Simulation summary

GaMo4Se4S4 (space group No. 216), (100) face / DFT (r2SCAN) / surface energy per unit area 0.4 J m-2
Ca5Sn2As6 (space group No. 55), (010) face / r2SCAN+rVV10 / surface energy per unit area 0.8 J m-2
Sc2GaP (space group No. 63), (010) face / r2SCAN+rVV10 / surface energy per unit area 1.2 J m-2
CaCu2Al3 (space group No. 191), (30-31) face / DFT (r2SCAN) / surface energy per unit area 1.3 J m-2
niobium tetraiodide (space group No. 36), (011) face / r2SCAN+rVV10 / surface energy per unit area 0.2 J m-2
silver metagermanate (space group No. 36), (201) face / DFT (r2SCAN) (remark: perhaps lowered by a distortion) / surface energy per unit area 0.7 J m-2
Fe6Ge2Si (space group No. 189), (10-10) face / DFT (r2SCAN) / surface energy per unit area 1.7 J m-2
yttrium nickel borocarbide (space group No. 139), (114) face, no spin / DFT (r2SCAN) / surface energy per unit area 2.0 J m-2